With r²SCAN+rVV10, we obtain for mercury bismuth arsenide (HgBiAs) (#156) a density of 9.79 g/cm³, an energy above competing phases of 84 meV/atom, a cohesive energy of 2.06 eV/atom and a states at Fermi level of 0.27 per eV per atom. Calculations on Sr6YAl(BO3)6 (R-3) with r²SCANh yield a volume of 12.1 Å³ per atom. With r²SCAN+U, we obtain for manganese vanadium oxide (Mn2V3O8) (#29) a volume of 11.1 Å³ per atom. Calculations on ZnAlAsS (#29) with r²SCANh yield a calculated band gap of 3.15 eV. Calculations on spinel CdAl2O4 with a photodiode's simulation (drift-diffusion, with HSE06's gap and AMSET on r²SCAN's bands) (remark: for evenly absorbed light, since the calculation absorbs none) yield a photodiode bandwidth of 2.72 GHz and a saturation current density of 466.6 A/cm². With the Bethe-Salpeter equation for an X-ray absorption spectrum (on r²SCAN's bands), we obtain for strontium yttrium aluminum oxide (Sr6Y2Al4O15) (#5) (remark: at one of O's 8 sites) a cross-section at the first peak of the O K edge by the Bethe-Salpeter equation of 1.94 Mb. With r²SCAN+rVV10, we obtain for the Cu2ZnSiTeSe3 (010) surface (#8) a surface energy of 0.65 J/m². With r²SCAN+rVV10, we obtain for scandium hafnium antimonide (Sc3Hf2Sb3) (#193) a density of 8.02 g/cm³, a cohesive energy of 5.14 eV/atom and a states at Fermi level of 0.48 per eV per atom. Calculations on the InAsO3 (001) surface (#62) with r²SCAN yield an ionization energy of 6.30 eV. Calculations on cadmium cobalt oxide (Cd2Co3O8) (#12) with r²SCAN (remark: the magnetic order is undecided) yield a largest atomic moment of 0.75 μB, a magnetisation of 0.00 T and a lead of parallel spins over the best other order of -1 meV per magnetic atom. With HSE, we obtain for yttrium sulfide (YS2) (#14) (temperature: 300) a lattice thermal conductivity in its best direction at 300 K by the Boltzmann equation in HSE06 of 3.01 W/(m K), a mean lattice thermal conductivity with one isotope of each element at 300 K by the Boltzmann equation in HSE06 of 2.84 W/(m K), a share of the heat-carrying phonons' scattering that is by four-phonon collisions at 300 K by the Boltzmann equation in HSE06 of 6.5 %, a free path beyond which half of the heat is carried at 300 K by the Boltzmann equation in HSE06 of 12.3 nm, a lattice thermal conductivity along a at 300 K by the Boltzmann equation in HSE06 of 2.72 W/(m K) and a lattice thermal conductivity along b at 300 K by the Boltzmann equation in HSE06 of 3.01 W/(m K). Calculations on ZrNbN2 (P4/mmm) with r²SCAN, from the optical spectrum yield a plasma energy of the free electrons of 9.17 eV. Calculations on the (311) facet of NbMo3 intermetallic (#225) with r²SCAN+rVV10 yield a surface energy of 3.65 J/m². Calculations on the (100) facet of Mn5Fe2 intermetallic (#15) with r²SCAN yield a work function of 3.50 eV. With r²SCAN, we obtain for PrGeO (#166) a shear modulus of 53 GPa and a Young's modulus of 133 GPa. Calculations on magnesium zinc selenide (Mg4ZnSe5) (#160) with HSE yield a lattice thermal conductivity along a at 300 K by the Boltzmann equation in HSE06 of 15.14 W/(m K), a lattice thermal conductivity along b at 300 K by the Boltzmann equation in HSE06 of 15.14 W/(m K), a lattice thermal conductivity along c at 300 K by the Boltzmann equation in HSE06 of 10.84 W/(m K), a free path beyond which half of the heat is carried at 300 K by the Boltzmann equation in HSE06 of 74.6 nm, a mean lattice thermal conductivity with one isotope of each element at 300 K by the Boltzmann equation in HSE06 of 14.62 W/(m K) and a share of the heat-carrying phonons' scattering that is by four-phonon collisions at 300 K by the Boltzmann equation in HSE06 of 14.6 %. With r²SCAN+U, we obtain for CaTi2O4-type Fe3O4 a calculated band gap of 1.12 eV. Calculations on TlTeI3 (#1) with HSE yield a calculated least direct gap of 2.39 eV, a density of 5.13 g/cm³ and an energy above competing phases of 32 meV/atom. With r²SCAN+U, we obtain for the (100) facet of palladium niobium oxide (PdNb2O6) (#15) a surface energy of 0.43 J/m². Calculations on CuAuS (Cmme) with HSE yield a calculated band gap of 2.75 eV. With r²SCAN+rVV10, we obtain for Cu2As (P4/nmm) a shear modulus of 34 GPa and a Young's modulus of 93 GPa. With r²SCAN, we obtain for Ca2FeO3Br (P4/nmm) a density of 3.97 g/cm³, an energy above competing phases of -3 meV/atom and a cohesive energy of 5.19 eV/atom. With r²SCAN, we obtain for CdP4 (P21/c) a calculated band gap of 0.62 eV. In the lab, it shows a band gap of 1.0 eV (monoclinic). With Boltzmann equation in r²SCAN, we obtain for wurtzite-derived Mg2SbN3 a mean lattice thermal conductivity at 300 K by the Boltzmann equation in r2SCAN of 41.67 W/(m K), a lattice thermal conductivity in its worst direction at 300 K by the Boltzmann equation in r2SCAN of 38.33 W/(m K), a ratio of the best direction's lattice thermal conductivity to the worst's at 300 K by the Boltzmann equation in r2SCAN of 1.25, a mean width of the phonons, as a share of their frequency, at 300 K by the Boltzmann equation in r2SCAN of 0.48 % and a share of the lattice thermal conductivity that is tunnelling between modes at 300 K by the Boltzmann equation in r2SCAN of 0.36 %. Calculations on chalcopyrite MgSiAs2 (bands: hse06, direction: fastest, kelvin: 600, field: 100, length: 50, height: 0.05) with ensemble Monte Carlo (on r²SCAN's valleys corrected by HSE06, with an input set by hand) (remark: with an input chosen by hand) yield an electron mobility along the field by Monte Carlo at 600 K of 73 cm²/(V s). With DD-RSH-CAM with spin-orbit coupling, we obtain for Ba3SrNb2O9 (P63/m) a calculated band gap of 6.69 eV. Calculations on copper magnesium indium sulfide (CuMg2InS4) (#121) with r²SCAN yield a lattice thermal conductivity along a at 300 K by the Boltzmann equation in r2SCAN of 8.99 W/(m K), a lattice thermal conductivity along b at 300 K by the Boltzmann equation in r2SCAN of 8.99 W/(m K), a lattice thermal conductivity along c at 300 K by the Boltzmann equation in r2SCAN of 6.73 W/(m K), a free path beyond which half of the heat is carried at 300 K by the Boltzmann equation in r2SCAN of 123.4 nm, a mean lattice thermal conductivity with one isotope of each element at 300 K by the Boltzmann equation in r2SCAN of 8.30 W/(m K) and a share of the heat-carrying phonons' scattering that is by four-phonon collisions at 300 K by the Boltzmann equation in r2SCAN of 15.7 %. With DD-RSH-CAM with spin-orbit coupling, we obtain for magnesium mercury oxide (MgHgO2) (#166) a calculated band gap of 4.19 eV. With r²SCAN, we obtain for Ca2LaFe2GaO8 (#6) a magnetic moment of 0.00 μB per atom. Calculations on Zr3V4Fe2 (P-1) with r²SCAN yield a bulk modulus of 120 GPa. With r²SCAN+rVV10, we obtain for barium magnesium bismuth fluoride (BaMgBiF) (#129) a formation energy of -2.12 eV per atom. Calculations on silver beryllium tin telluride (Ag2BeSnTe4) (#82) (temperature: 300) with r²SCAN+rVV10 yield a lattice thermal conductivity along c at 300 K by the Boltzmann equation in r2SCAN of 1.53 W/(m K).